Within RPBE ΔSCF on r²SCAN+rVV10 geometries, a Hf atom (in C9H24HfN3; bonded to 3 N, and to N of the surface) of the adsorbed product of the step Hf(NEtMe)4 → Hf(NEtMe)3* + NEtMe* on bare TiN (100) substrate (0.86 nm⁻² coverage) (remark: not checked against measurements; the product may have lower forms; less sure for a transition metal in a compound) is found to have a core-level Hf 4f7/2 binding-energy shift (relative to Hf bonded to 4 N in gaseous Hf(NEtMe)4, after adding the adsorbate-free surface's work function) of -1.70 eV.
Within ωB97X-D3(BJ), the complex formed between Al(CH3)3 and Si(NH2)4 in the gas phase before they react to yield Al(CH3)2(NH2) and Si(CH3)(NH2)3 (singlet; second reactant: a molecular model of an amino group; surface modeled: silicon nitride) is found to have a r(Al–C) of the scissile bond of 1.98 Å, a Mayer bond order for the aluminum–carbon bond that undergoes cleavage in the reaction of 1.02, a r(Si–N) of the scissile bond of 1.79 Å, a Mayer bond order for the silicon–nitrogen bond that undergoes cleavage in the reaction of 0.94, an Al–N distance (bond formed in the reaction) of 2.07 Å and an aluminum-nitrogen bond order from Mayer analysis for the bond that the reaction forms of 0.51.
The etch step (*Ge)(*GeH)(*Si)SiF + HF(g) → (*Ge)(*GeH)SiF2 + *SiH (HF breaking the Si-Si back bond) on Si0.5Ge0.5(100)-(2×1), with one H on each dimer atom (at the Si that starts bonded to F at 1.61, Si at 2.36, Ge at 2.40 and Ge at 2.46 Å, whose 2.36 Å bond breaks, 1.22 nm² cell) was studied in HSE06-D3(BJ)//r²SCAN+rVV10 with a ωB97M-V cluster correction (remark: not checked against measurements; one random arrangement of the alloy), where its pre-reaction adsorption energy (negative = favorable) equals -0.35 eV and its ΔE_rxn from isolated reactants to product equals -0.98 eV.
Cu_{Si} in titanium monosilicide in Pnma was studied in r2SCAN meta-GGA (remark: not checked against measurements), where its formation energy relative to the most stable Cu site in the extreme Ti-rich limit, where a native defect has zero formation energy equals 0.00 eV, its formation energy relative to the most stable Cu site in the extreme Si-rich limit, where a native defect has zero formation energy equals 2.44 eV and its formation energy relative to the most stable Cu site, at the midpoint of the chemical potential range equals 0.00 eV.
the gas-phase reaction AsCl2 → AsCl + Cl was studied in CCSD(T)//PBE0-D3(BJ), where its bond-breaking enthalpy at 298 K equals 294.7 kJ/mol.
A surface Zn atom (bonded to 3 O, and to C of the adsorbate; 0.9 Å below the adsorbate-free surface's top heavy atom) beside intact adsorbed GaEt3 on bare a-InGaZnO4 surface (0.86 nm⁻² coverage) was studied in PBEsol ΔSCF on r²SCAN+rVV10 geometries (remark: its lab check passed, but had no case like this; one small patch, and a learned potential made the glass; partly dissociated, with a bond stretched by over 18%; its calibration, in a metal, may not carry over; at best metastable, as a reacted form is lower), where its Zn 2p3/2 BE (vs. E_vac of the adsorbate-free surface, one-point calibration to experiment) equals 1027.51 eV.
Within HSE06 hybrid DFT, the fluorine-on-oxygen substitutional defect in amorphous indium-gallium-zinc oxide (In:Ga:Zn molar ratio of 3:1:1) (O site with Ga–O = 1.83 Å and In–O = 2.07, 2.20 Å before defect formation, E_F = E_CBM, chemical potentials from ½F2 and ½O2) (remark: a learned potential made the glass; not checked against measurements; one site in one model) is found to have a defect formation energy, q = +1 of -1.12 eV.
Within a collision-limit estimate on PBE0-D3(BJ), the gas-phase reaction MnCp(CO)2(PEt3) → MnCp(CO)2 + PEt3 (remark: not checked against measurements; a ground state's spin is unsure) is found to have an upper bound on log10(k∞/s⁻¹) at 200 °C of -0.7, an upper bound on log10(k∞/s⁻¹) at 300 °C of 3.2 and an upper bound on log10(k∞/s⁻¹) at 400 °C of 6.0.
a free-standing (111) slab of polar orthorhombic (Pca21) ZrO2 with 5 cation layers (c is the polar axis, positive surface N-doped and negative surface F-doped, each on 1 of its O sites per 46 Å² cell) was studied in PBEsol on r²SCAN+rVV10 geometries (remark: not checked against measurements), where its E_surf (mean of both faces, relative to the crystal and free HF and NH3 and H2O at 0 K) equals 1.29 J m⁻², its energy relative to the bulk monoclinic (P21/c) phase and free HF and NH3 and H2O at 0 K equals 422.2 meV per cation, its energy of the parent bulk crystal relative to the bulk monoclinic (P21/c) phase equals 52.3 meV per cation, its energy change from the bare film (per pair of charges put on the faces, taking up HF and NH3 and giving off H2O, negative if favorable) equals 0.024 eV and its electron potential energy in vacuum outside the positive polar surface minus that outside the negative one equals -0.31 eV.
an antiparallel bilayer of PtSe2 on GaSe in AbbA BaC stacking (sites lettered from the bottom, anions in capitals, strained to a common lattice) was studied in r²SCAN+rVV10 (remark: not checked against measurements), where its valence band edge E_v relative to the upper vacuum level (at fractional position 0.21 along the line from Γ to K) equals -5.758 eV, its wavefunction weight on layer 1 from the bottom at the valence band edge E_v equals 45 %, its wavefunction weight on layer 2 from the bottom at the valence band edge E_v equals 55 %, its energy of the conduction band bottom at 0.48 of the Γ-to-M distance, measured from the vacuum level above equals -4.400 eV, its share of the CBM partial charge density in layer 1 from the bottom equals 5 % and its share of the CBM partial charge density in layer 2 from the bottom equals 95 %.
In–O bond cleavage in In(OH)2(H2O)-OIn(OH)2(H2O) (a cluster model of In2O3) by H3PO4 in aqueous solution (with 3 extra explicit water molecules and 1 M etchant, route where the new group first attaches to the metal) was studied in B3LYP-D4/C-PCM (remark: this method missed its lab check; the metal has fewer neighbors than in many solids, so may react far more easily than its film; the metal may hold too few waters; ωB97M-V's barriers on metals are below measured ones; forms with a further bridge, which can be much lower, were left out), where its G(top) − G(bottom) at 25 °C for the two points that set the ωB97M-V barrier equals 31.5 kJ/mol.
Within harmonic transition-state theory on rev-vdW-DF2, splitting of chemisorbed CHNH into adsorbed HCN and a hydrogen adatom on Al-terminated Al3Ti(110) (remark: this method missed its lab check on barriers) is found to have a log10(k_f/s⁻¹) at 200 °C of 4.5, a log10(k_f/s⁻¹) at 300 °C of 6.1, a log10(k_f/s⁻¹) at 400 °C of 7.2 and a base-10 logarithm of the per-site reverse rate constant in s⁻¹ at 300 °C and unit coverages of 4.3.
the gas-phase dissociation BMe3(OH2) → BMe3 + H2O was studied in PBE0-D3(BJ)//ωB97X-D3(BJ) (remark: not checked against measurements), where its energy required to break the bond at T = 0 K equals 0.04 eV.
Within HSE06 on r²SCAN geometries, an O atom (bonded to 3 Ga at 1.85 to 1.96 Å) in amorphous phase of In-Ga-Zn-O with 1:3:2 cation stoichiometry (defect-free, melt-quenched sample 4) (remark: such values missed their lab check; a learned potential made the glass) is found to have an electric quadrupole coupling constant C_Q of the O-17 nucleus of 5.89 MHz.
In_{Cu} in cuprite (copper(I) oxide) (Δμ_i = 0 for all elements, relative to the elemental phases) was studied in r²SCAN with HSE06 band edges (remark: not converged with the cell's size; not checked against measurements), where its energy of defect formation with the Fermi level at the gap centre equals 0.27 eV and its stable charge state q at midgap E_F equals 0.00 e.
Within ωB97M-V//r²SCAN+rVV10, the ligand transfer F* + SiCl2(CH3)2 → Cl* + SiFCl(CH3)2, which hands Cl to a top Mg atom (originally bonded to 5 F) on MgF2(110) (1.58 nm^2 surface supercell) (remark: not checked against measurements) is found to have a pre-reaction adsorption energy, negative for a bound state of -1.03 eV and a reaction energy to the adsorbed products, referenced to the separated reactants, excluding desorption of -0.97 eV.